{"compound": "amorphous TiO2 with 4.1 OH per square nanometre, following O-H* + MoO2Cl2 → O-MoO2Cl* + HCl", "system": "reaction MoO2Cl* + H2 → MoHO2* + HCl, slab cell with a surface area of 1.46 nm²", "method": "r2SCAN+rVV10", "remark": "one patch of a glass that a learned potential made; the precursor's own reaction is doubtful", "interatomic distance across the newly formed Mo–H bond in the relaxed product [angstrom]": 1.72}